First-principles data

According to TASK, Mg2Hg2Te3Se (space group No. 8) has a directionally averaged hole effective mass (harmonic mean) of 0.374 mₑ.